According to r²SCAN, a substitutional Cl atom (Cl_W) in W (Im-3m) has a ΔV_rel, 216-site supercell of 0.8 Å³, a minimum interatomic distance between the defect atom and W of 2.47 angstrom, a distance of the Cl defect atom from the centre of its site of 0.55 angstrom and a Q_Bader(Cl), defect atom of -0.79 e.
At the r²SCAN + Boltzmann transport with electron-phonon scattering level, Pt2W (Immm) (axes a < b < c) (remark: this method missed its lab check) shows an a-axis phonon-limited resistivity at 295 K of 9.18 micro-ohm cm, a phonon-limited electrical resistivity along b at 295 K of 19.5 micro-ohm cm, an electrical resistivity due to phonon scattering at 295 K, current along c of 36.6 micro-ohm cm, a phonon-limited ρ (295 K, from direction-averaged σ) of 16.0 micro-ohm cm and an EMFP at 295 K (ρλ product / phonon-limited resistivity) of 5.50 nm.
According to HSE06, N on O's site in amorphous Ga-Zn oxide (Ga:Zn = 1:1) (at an O site originally bonded to Ga at 1.80 Å, Ga at 1.83 Å, Zn at 1.95 Å) (remark: a learned potential made the glass; not checked against measurements, and a related check on crystals missed; one site in one model) has a reaction energy for filling the oxygen vacancy with ½N2 (charge state 0 → -1, Fermi level at the CBM, negative if favorable) of 0.32 eV and a reaction energy for filling the oxygen vacancy with ½N2 (charge state +2 → -1, Fermi level at the CBM, negative if favorable) of -1.08 eV.
According to HSE06, a vacancy of Ga in beta-Ga2O3 (C2/m) (charge +1, spin 1, on the Ga site with 4 O at a mean 1.84 Å, about C1 symmetry, nucleus: Ga with 4 O at 1.80 to 1.99 Å, 6.39 Å from the atom with the most spin) (remark: a lower, rearranged state exists; the state is in doubt; the isotropic part lacks core polarization) has a ⁶⁹Ga principal hyperfine coupling constant (smallest in magnitude) of -12.6 MHz, a ⁶⁹Ga principal hyperfine coupling constant (second largest in magnitude) of -13.9 MHz and a ⁶⁹Ga principal hyperfine coupling constant (largest in magnitude) of -15.3 MHz.
At the r²SCAN+rVV10 level, MoCl5 adsorbed on a full inhibitor layer of acetylacetone (enol) (bound by Hacac → C5H7O2* + ½ H2; 2.7 per nm²), less one molecule per cell, on clean cobalt (0001) surface (1.47 nm² cell) (remark: not checked against measurements; the inhibitors move aside, over an unknown barrier) shows an energy of molecular adsorption, with negative values meaning bound of -4.50 eV.
At the scalar-relativistic r²SCAN level, an isolated pair of neutral Zn and Pt atoms (lowest electronic state found) shows a highest occupied orbital eigenvalue εH at 1.4 Å of -4.64 eV, a highest occupied orbital eigenvalue εH at 1.5 Å of -4.74 eV, a highest occupied orbital eigenvalue εH at 1.6 Å of -4.87 eV, a highest occupied orbital eigenvalue εH at 1.8 Å of -4.85 eV, a highest occupied orbital eigenvalue εH at 2 Å of -4.59 eV and a highest occupied orbital eigenvalue εH at 2.2 Å of -4.63 eV.
At the HSE06-D3(BJ) on r²SCAN+rVV10 geometries level, the AbC/AcB structure of antiparallel (AP) bilayer ZrSe2 (at +4% biaxial strain, sites lettered from the bottom, anions in capitals) (remark: not checked against measurements) shows an electrostatic potential of the top vacuum region relative to the bottom one of 21.5 mV.
According to harmonic transition-state theory on optB88-vdW//rev-vdW-DF2, the reaction cyclo[CH2CH2CHCHCH2CHCHCH]* + O* → cyclo[CH2CHCHCHCH2CHCHCH]* + OH* on Rh(111) (remark: the same calculation in rev-vdW-DF2 missed its lab check on barriers; a lower path, on which other bonds change too, may exist) has a log10(kf/s⁻¹) at 200 °C, per site at unit coverages of 0.7, a log10(kf/s⁻¹) at 300 °C, per site at unit coverages of 2.9, a log10(kf/s⁻¹) at 400 °C, per site at unit coverages of 4.4 and a log10 of the site-normalized backward rate constant in s⁻¹ at unit coverages, 300 °C of 1.6.
According to ωB97M-V/SMD//B3LYP-D4 with 12 explicit outer waters and a learned potential's vibrations, the aqueous conversion of [VO2(C2H3O2)(OH)]⁻ (tetrahedral, singlet, ligand bound by 1 carboxyl O) to [VO2(C2H3O2)(OH)]⁻ (trigonal bipyramidal, singlet, ligand bound by 2 carboxyl O) (ligand, in any protonation state: acetate) (remark: not checked against measurements; unsure by about 10 kJ/mol) has a change in standard Gibbs free energy at 25 °C of 12.0 kJ mol⁻¹.
At the r²SCAN+rVV10 level, one NH3 molecule in non-crystalline SiBCN with 8 atom % H (represented by Si28B24N54C8H10) (at one cell's bottleneck, centred 1.47 Å from the nearest atom of the undisturbed glass, closest contact H to N 1.93 Å) (remark: not checked against measurements; the glass is a bond-switching model; for the intact gas, which may also react with the glass; the gas only turns or shifts at the saddle; counted from a lower form of the glass; a lower path may be missing) shows a gas permeation barrier, taken as the maximum insertion energy along the easiest path through the glass with respect to the free gas of 2.39 eV, an ETS − E_min for diffusion (TS: highest point of the easiest path through the glass, min: lowest-energy site) of 3.61 eV and a ZPE correction to the activation energy of permeation of 0.14 eV.
According to r²SCAN ΔSCF on r²SCAN+rVV10 geometries, a C atom (in C4F5; bonded to 2 F and C; 1.1 Å above the adsorbate-free surface's top heavy atom) of reacted hexafluorobutadiene (split into C4F5 (on Si) and F (on Si)) on Si(100)-(2×1) with every dimer capped by one OH and one H, the OH groups aligned on one side of the row (coverage 0.85 per nm²) (remark: not checked against measurements; other products may be lower; less sure, as electrons probably drifted into a level that the hole pulls down) has a C 1s binding energy shift relative to C bonded to 2 F and C in gas-phase C4F6 of -2.46 eV and a ΔBE_final-state(C 1s) vs. C bonded to 2 F and C in C4F6(g) of -2.12 eV.
At the rev-vdW-DF2 level, an ordered monolayer of the phosphonic acid C12H24F3O3P (R-PO(OH)2 → RPO3H* + H*, R = 12,12,12-trifluorododecyl, H* on a surface anion) on clean Cu2O(111) surface (3.23 molecules per nm², 1 per cell) (remark: a non-stoichiometric surface may be more stable; includes a rearrangement of the surface) shows a count of tail torsion angles in the gauche state of 0 per cell, a mean number of surface anchoring bonds of 1 per molecule and an O(molecule)–Cu(surface) bond length of 1.85 angstrom.
At the harmonic transition-state theory on rev-vdW-DF2 level, SiHBr(ads) → SiBr(ads) + H(ads) on Si-terminated NbSi2(10-12) (remark: this method missed its lab check on barriers) shows a log10 of the forward rate constant in s⁻¹ at 200 °C of 13.0, a log10 of the forward rate constant in s⁻¹ at 300 °C of 13.1, a log10 of the forward rate constant in s⁻¹ at 400 °C of 13.1 and a log10 of the site-normalized backward rate constant in s⁻¹ at unit coverages, 300 °C of 9.3.
According to rev-vdW-DF2, the reaction Ru(chd)(CO)* → Ru(chd)* + CO* on Ru(10-15) (chd: 1,3-cyclohexadiene) has a transition-state Ru–C bond length for the bond being broken of 2.31 angstrom, an imaginary frequency of the transition state (magnitude, rigid slab) of 141 cm-1, a q_ads(TS), net Bader charge of -0.49 e and a change in forward activation energy on including zero-point energy of 0.00 eV.
At the B2GP-PLYP-D3(BJ)//ωB97X-D3(BJ) level, the gas-phase dissociative ionization e⁻ + CF3CH=CHF → CF3 + CHF=CH⁺ (rearranged) + 2 e⁻ (parent molecule: (E)-1,3,3,3-tetrafluoropropene) (remark: this method's mean absolute error is over its lab check's limit) shows a minimum energy thermochemically required for the reaction at 0 K of 13.35 eV.
According to scalar-relativistic MP2, an isolated pair of neutral Ti and Sn atoms (lowest electronic state found, head-on collision, by centre-of-mass energy) (remark: not checked against measurements) has a minimum internuclear distance at a collision energy of 1 eV of 1.920 angstrom, a minimum internuclear distance at a collision energy of 3 eV of 1.850 angstrom, a minimum internuclear distance at a collision energy of 10 eV of 1.663 angstrom, a minimum internuclear distance at a collision energy of 30 eV of 1.414 angstrom, a minimum internuclear distance at a collision energy of 100 eV of 1.116 angstrom and a minimum internuclear distance at a collision energy of 300 eV of 0.845 angstrom.